Computed values

Cs4TaAsS3 (space group P1)
functional: HSE06+D3
total magnetic moment per atom: 0.00 μ_B/atom

NiCu6Sn2 (space group P3m1)
functional: r2SCAN
total magnetic moment per atom: 0.00 μ_B/atom

CuAlP4 (space group P41)
functional: r2SCAN+rVV10
total magnetic moment per atom: 0.00 μ_B/atom

Ni5CuGe2 (space group I4/mmm)
functional: r2SCAN
total magnetic moment per atom: 0.00 μ_B/atom

HoCoSi (space group Pnma)
functional: r2SCAN
remark: 4f moments left out
total magnetic moment per atom: 0.00 μ_B/atom

VMnCoIr5 (space group P4/mmm)
functional: r2SCAN
total magnetic moment per atom: 0.20 μ_B/atom

Zn15Sn16GeO48 (space group R3)
functional: r2SCANh
total magnetic moment per atom: 0.00 μ_B/atom

Sc3Nb6C8 (space group P-31m)
functional: r2SCAN
total magnetic moment per atom: 0.00 μ_B/atom

Ni4Cu4GaAl7 (space group P4/mmm)
functional: r2SCAN
total magnetic moment per atom: 0.00 μ_B/atom

Cs2Zn13Al2 (space group P321)
functional: r2SCAN+rVV10
total magnetic moment per atom: 0.00 μ_B/atom

Si2(CN2)N2 (space group Aea2)
functional: r2SCAN+rVV10
total magnetic moment per atom: 0.00 μ_B/atom

Nb3WIr2Pt6 (space group Pmm2)
functional: PBEsol
total magnetic moment per atom: 0.00 μ_B/atom